{"formula": "amorphous Ti38Zr30Nb19Si13 oxide", "xc": "r2SCAN+rVV10", "remark": "a learned potential made the glass", "harmonic specific heat at 500 K [J/(g K)]": 0.668, "harmonic specific heat at 600 K [J/(g K)]": 0.695}
{"formula": "non-crystalline LaAlOx (La:Al = 61:39)", "xc": "r2SCAN+rVV10", "remark": "a learned potential made the glass", "harmonic specific heat at 100 K [J/(g K)]": 0.184, "harmonic specific heat at 150 K [J/(g K)]": 0.266, "harmonic specific heat at 200 K [J/(g K)]": 0.327, "harmonic specific heat at 250 K [J/(g K)]": 0.371, "harmonic specific heat at 300 K [J/(g K)]": 0.404, "harmonic specific heat at 400 K [J/(g K)]": 0.446}
{"formula": "a-Ni₀.₄₅Hf₀.₃₁P₀.₂₄", "xc": "r²SCAN", "remark": "a learned potential made the glass", "harmonic specific heat at 500 K [J/(g K)]": 0.270, "harmonic specific heat at 600 K [J/(g K)]": 0.273}
{"formula": "non-crystalline Al₀.₆₃Zr₀.₂₇Hf₀.₁O₁.₆₉", "xc": "r2SCAN+rVV10", "remark": "a learned potential made the glass", "harmonic specific heat at 500 K [J/(g K)]": 0.664, "harmonic specific heat at 600 K [J/(g K)]": 0.694}
{"formula": "non-crystalline Ga₀.₃₇Mg₀.₂₉In₀.₂₈Sn₀.₀₆O₁.₃₉", "xc": "r2SCAN+rVV10", "remark": "a learned potential made the glass", "harmonic specific heat at 100 K [J/(g K)]": 0.193, "harmonic specific heat at 150 K [J/(g K)]": 0.295, "harmonic specific heat at 200 K [J/(g K)]": 0.375, "harmonic specific heat at 250 K [J/(g K)]": 0.435, "harmonic specific heat at 300 K [J/(g K)]": 0.479, "harmonic specific heat at 400 K [J/(g K)]": 0.533}
{"formula": "non-crystalline Zn₀.₅₃Sn₀.₃₈Ga₀.₀₉O₁.₄₂", "xc": "r2SCAN+rVV10", "remark": "a learned potential made the glass", "harmonic specific heat at 100 K [J/(g K)]": 0.193, "harmonic specific heat at 150 K [J/(g K)]": 0.280, "harmonic specific heat at 200 K [J/(g K)]": 0.347, "harmonic specific heat at 250 K [J/(g K)]": 0.396, "harmonic specific heat at 300 K [J/(g K)]": 0.432, "harmonic specific heat at 400 K [J/(g K)]": 0.477}
{"formula": "a-SiAlON (24.5 at.% Si, 15.7 at.% Al, 34.7 at.% O and 25.1 at.% N)", "xc": "r2SCAN+rVV10", "remark": "a learned potential made the glass", "harmonic specific heat at 100 K [J/(g K)]": 0.209, "harmonic specific heat at 150 K [J/(g K)]": 0.369, "harmonic specific heat at 200 K [J/(g K)]": 0.511, "harmonic specific heat at 250 K [J/(g K)]": 0.633, "harmonic specific heat at 300 K [J/(g K)]": 0.734, "harmonic specific heat at 400 K [J/(g K)]": 0.883}
{"formula": "a-Si0.226C0.774:H (7 at.% H, 1.979 g/cc)", "xc": "r2SCAN+rVV10", "remark": "a learned potential made the glass", "harmonic specific heat at 500 K [J/(g K)]": 1.16, "harmonic specific heat at 600 K [J/(g K)]": 1.27}